Calculated properties

ScInAlN3 (P3m1), +3% uniaxial strain along [0001] by HSE03 => calculated band gap 2.45 eV
c-boron phosphide, -3% biaxial strain in the (111) plane by PBE0 => calculated band gap 2.59 eV [measured: unstrained BP (adamantine, F-43m): band gap = 2.0 eV (300 K)]
BeZnSeTe (R3m), +3% uniaxial strain along [0001], other dimensions held by PBEsol => calculated band gap 1.29 eV
zinc blende cadmium selenide, at 3 GPa by HSE06 => calculated band gap 1.36 eV [measured: CdSe (zincblende, F-43m) at ambient pressure: band gap = 1.7 eV (300 K)]
NaCl-type magnesium selenide, at 6 GPa by GW (G0W0 from LDA) => calculated band gap 2.90 eV [measured: MgSe (zinc blende, F-43m) at ambient pressure: band gap = 4.05 eV (300 K)]
ordered Cd0.5Zn0.5Te (P3m1), on the lattice of HgZnTe2 by r2SCANh => calculated band gap 1.84 eV
Nb6InSn (Pm-3) by rev-vdW-DF2 => calculated band gap 0.00 eV
δ-AuSn (P63/mmc), +3% biaxial strain in the (11-20) plane, other dimensions held by PBEsol => calculated band gap 0.00 eV [measured: unstrained AuSn (B8_1, P63/mmc): band gap = 0 eV (a metal, no gap)]